Calculated properties

NiPt7 (Fm-3m), (111) surface / RPBE (remark: on the NiPt3 side of (111), O next to Ni and Pt, H to Pt) / dissociative chemisorption energy of H2O with fragments on neighbouring sites at the RPBE level 0.45 eV
CaNi5Pt42(0001) surface (P-3m1) / RPBE (remark: on the CaPt3 side of (0001), O next to Ca and Pt, H to Pt) / dissociative chemisorption energy of H2O with fragments on neighbouring sites at the RPBE level -0.29 eV
Au9Ti24N16(001) surface (Cm) / RPBE (remark: on (001), O next to Au, H to Au and Ti) / dissociative chemisorption energy of H2O with fragments on neighbouring sites at the RPBE level 1.56 eV
PbLa2Sb2Te3(001) surface (P4/nmm) / RPBE (remark: on (001), O next to Pb, H to Te) / dissociative chemisorption energy of H2O with fragments on neighbouring sites at the RPBE level 1.32 eV
Pt2Ti4N3(0001) surface (P-3m1) / RPBE (remark: on (0001), O next to Pt, H to Pt and Ti) / dissociative chemisorption energy of H2O with fragments on neighbouring sites at the RPBE level 1.12 eV